Calculated properties

Task: estimate the r²SCAN result for Al4NiGdGe2 in R-3m.
Answer: average QTAIM charge of Gd 1.56 e, average QTAIM charge of Ni -3.76 e, average QTAIM charge of Al 1.70 e and average QTAIM charge of Ge -2.31 e